Computed values

DFT (r2SCAN) run on YScN2 (#123), (110)-oriented surface, 9.4 Å film (remark: doubtful: it includes the strain energy of another functional's geometry) finished: surface formation energy = 1.02 J/m2